{"formula": "NaMg4As3", "sg": "R-3m", "xc": "r²SCAN", "magnetic moment [Bohr magnetons per atom]": 0.0}
{"formula": "FeIrO4", "sg": "Cmmm", "xc": "r2SCAN+U", "magnetic moment [Bohr magnetons per atom]": 0.0}
{"formula": "BaSr5O6", "sg": "C2/m", "xc": "r²SCAN", "magnetic moment [Bohr magnetons per atom]": 0.0}
{"formula": "CaTi2SnO6", "sg": "Pmm2", "xc": "r²SCAN", "magnetic moment [Bohr magnetons per atom]": 0.0}
{"formula": "AgAlSiO4", "sg": "P63", "xc": "PBE0", "magnetic moment [Bohr magnetons per atom]": 0.0}
{"formula": "Sr2(CN2)F2", "sg": "P-3m1", "xc": "r2SCAN+rVV10", "magnetic moment [Bohr magnetons per atom]": 0.0}
{"formula": "Fe11O12", "sg": "P-1", "xc": "r2SCAN+U", "magnetic moment [Bohr magnetons per atom]": 0.0}
{"formula": "ordered Ta0.5Nb0.5Tc", "sg": "Fm-3m", "xc": "r²SCAN", "magnetic moment [Bohr magnetons per atom]": 0.0}